DFT results

Mg₂YSnN [P4/mmm, no. 123], neutral C at an interstitial site, simulation box of 30 atoms | r2SCAN | largest shift of a host atom: 0.144 Å
W₂VReS₈ [Pmm2, no. 25], neutral native S interstitial, simulation box of 24 atoms | r2SCAN+D3(BJ) (remark: doubtful: the cells may differ in a second way, such as a distortion that only some of them made, so their differences needn't come from the stated change) | largest shift of a host atom: 1.015 Å